{"formula": "CdI2-type HfS2", "case": "-2% biaxial strain in the (0001) plane", "observed": "unstrained HfS2 (CdI2 type, P-3m1): a = 3.625, c = 5.846 Å; unstrained HfS2 (P-3m1): density 6.03 g/cm³", "xc": "PBE+D3(BJ)", "cell length a [Å]": 3.533, "unit-cell parameter c [Å]": 5.788, "mass per unit volume [g/cm³]": 6.439, "mean nearest-neighbour distance [Å]": 2.526, "minimum first-shell distance around Hf [Å]": 2.526, "longest Hf–neighbour distance in the first coordination sphere [Å]": 2.526}